Within r2SCAN, trigonal Al₂BP₂As (P3m1) is found to have an a of 3.713 Å, a unit-cell edge length c of 9.229 Å, a D_calc of 3.039 g cm⁻³, a mean nearest-neighbor separation of 2.190 Å and a shortest interatomic distance of 1.972 Å.
The point defect Sc_La× in cubic Ni₄ScLa (F4̄3m) (24-atom cell) was studied in PBEsol, where its DOS near E_F (about ±0.4 eV) equals 0.743 states/eV per atom.
The point defect Na_Sn in rhombohedral SnSb₂Te₄ (R3̄m) (1 in 4) was studied in r2SCAN (remark: doubtful: it includes the strain energy of another functional's geometry), where its substitution energy equals -1.16 eV.
tetragonal Al₄Ba (I4/mmm) was studied in PBEsol+D3(BJ), where its DOS near E_F (about ±0.4 eV) equals 0.285 states/eV per atom.